Simulation summary

[HSE06] Sr3CaO4 [Pm-3m]: lattice constant a = 5.087 Å, theoretical density = 4.629 g/cm³, ⟨d_NN⟩ = 2.543 Å, mean Sr–neighbor distance (6 nearest neighbors) = 2.543 Å
[GGA-PBEsol] PtNi2Cu4 [R3m], point defect Fe(Ni) (site 1 of 2), 12.5% Fe: lattice constant a = 2.581 Å, c-axis length = 43.08 Å, average of the 12 shortest interatomic distances from the doping site = 2.538 Å, relative change in volume per atom = 0.482 %
[r²SCAN] Pt3In8Ga [Pm-3m], Al substituting for Pt, 1 in 6: lattice constant a = 6.487 Å, average of the 8 shortest interatomic distances from the doping site = 2.879 Å, relative change in volume per atom = 2.012 %
[r²SCAN] zinc-blende HgTe, point defect Ge(Hg), 1 in 16: lattice constant a = 6.585 Å, average of the 4 shortest interatomic distances from the doping site = 2.884 Å, relative change in volume per atom = 0.575 %
[r2SCAN+D3(BJ)] Pt2Se3Te [Pm], point defect Br(Te), 1 in 4: lattice constant a = 5.253 Å, lattice parameter b = 3.793 Å, c-axis length = 6.584 Å, average of the 3 shortest interatomic distances from the doping site = 2.671 Å, relative change in volume per atom = 0.323 %
[r2SCAN+rVV10] NbW3SSe7 [Pm]: lattice constant a = 5.765 Å, lattice parameter b = 3.326 Å, c-axis length = 12.93 Å
[r²SCAN] corundum-type V2O3 [R-3c], H substituting for O, 1 in 24: lattice constant a = 4.979 Å, c-axis length = 13.96 Å, average of the 4 shortest interatomic distances from the doping site = 2.039 Å, relative change in volume per atom = 0.182 %
[GGA-PBEsol] Na2SiN2 [C2/m]: lattice constant a = 5.030 Å, lattice parameter b = 5.010 Å, c-axis length = 6.527 Å, theoretical density = 2.204 g/cm³, ⟨d_NN⟩ = 1.940 Å, mean Si–neighbor distance (2 nearest neighbors) = 1.612 Å
[GGA-PBEsol] PdNi4, (110) film, about 9 Å thick ({100} on the underlying cubic axes): lattice constant a = 3.615 Å, lattice parameter b = 17.31 Å, ⟨d_NN⟩ = 2.408 Å, separation of the outermost nuclei along the surface normal = 7.647 Å
[GGA-PBEsol] BaSn2O3 [Pca2_1]: lattice constant a = 9.603 Å, lattice parameter b = 8.542 Å, c-axis length = 5.751 Å
[r²SCAN] eta-carbide-type Ti3Cu3O, point defect Cl(O), 1 in 4: lattice constant a = 11.31 Å, average of the 6 shortest interatomic distances from the doping site = 2.306 Å, relative change in volume per atom = 3.592 %
[r²SCAN] HfTi3Si2C6 [P3m1]: lattice constant a = 3.286 Å, c-axis length = 16.19 Å
[r²SCAN] gamma′-Ni3Al [Pm-3m], point defect Fe(Al), 25% Fe: lattice constant a = 3.523 Å, average of the 12 shortest interatomic distances from the doping site = 2.484 Å, relative change in volume per atom = -0.258 %
[r2SCAN+rVV10] hexagonal GeSb4Te7 [P-3m1], Rh substituting for Sb (site 1 of 2), 1 in 12: lattice constant a = 4.245 Å, c-axis length = 23.74 Å, average of the 6 shortest interatomic distances from the doping site = 2.727 Å, relative change in volume per atom = -1.813 %
[r²SCAN] Co2FeSi [Fm-3m], point defect Pb(Fe), 1 in 8: lattice constant a = 5.663 Å, average of the 8 shortest interatomic distances from the doping site = 2.551 Å, relative change in volume per atom = 3.539 %
[r²SCAN] AlN [F-43m]: lattice constant a = 4.370 Å; vs experimental value: a = 4.38 Å (zincblende)